Calculated properties

r²SCAN+rVV10 run on tetragonal NbAs(101) on top of orthorhombic SiSe₂(010) finished: shortest interfacial contact distance = 2.58 Å, interface dipole barrier = -0.199 eV